Simulation summary

crystal, case, theory, remark, segregation energy E_seg relative to the slab centre (negative = favourable) [eV per Al]
unsupported 6-cation-layer ZrO2 (001) slab cleaved from the monoclinic P21/c phase, "2×1 cell, bare, 2 Al_Zr + 1 V_O per 54 Å² cell, dopants in the second cation layer", r2SCAN+rVV10, this method missed its lab check; the doped film is only metastable with the dopants in the middle, -0.414